DFT results

| formula | symmetry | case | theory | result | observed |
|---|---|---|---|---|---|
| AgScCdAl | Pmmm | - | DFT-r2SCAN | lattice constant a 4.355 Å; lattice constant b 4.044 Å; lattice constant c 4.354 Å; density 6.329 g/cm³; mean distance to the nearest neighbour 2.971 Å; mean distance from Cd to its 12 nearest neighbours 3.007 Å | - |
| TiPt2 | - | film with its surfaces parallel to the (010) planes, slab thickness of about 8 Å | DFT-PBEsol | lattice constant a 2.796 Å; lattice constant b 8.520 Å; mean distance to the nearest neighbour 2.627 Å; height between the outermost atoms 5.616 Å | - |
| PuB12 | Fm-3m | - | DFT-PBEsol | lattice constant a 7.417 Å; density 6.085 g/cm³; mean distance to the nearest neighbour 1.778 Å; shortest distance between two atoms 1.697 Å | a = 7.484 Å (fcc), density = 5.842 g/cm³ (fcc) |
| rutile vanadium dioxide | - | Ag replacing vanadium, substitution level 1/8 | DFT-r2SCAN | lattice constant a 4.589 Å; lattice constant c 2.881 Å; mean distance from the doped site to its 6 nearest neighbours 2.196 Å; change in volume per atom 3.968 % | - |